Simulation summary

crystal  symmetry  system  theory  result
monoclinic Pt7AsS13  P2/m  -  r²SCAN  D_calc 7.23 g cm⁻³; energy above the convex hull of competing phases 17 meV per atom; cohesion energy 4.30 eV/atom
rhombohedral ScSiTe3  R-3  temperature: 900, bands: hse06, carriers: electrons, doping: 19  strained cells' levels (r2SCAN, without spin-orbit coupling)  deformation potential Ξ of the conduction band 1.0 eV